Crystal, System, Functional, Remark, "Substitution energy (Sc taken from solid Sc, Co returned to ferromagnetic solid Co) [eV]"
substitutional Sc at the Co site 0.9 Å below the Co/Si-terminated CoSi(100) surface, Sc relaxes off the site, BEEF-vdW on rescaled rev-vdW-DF2 geometries, the same calculation in rev-vdW-DF2 missed its lab check on pure metals; the clean slab may be magnetic, -0.17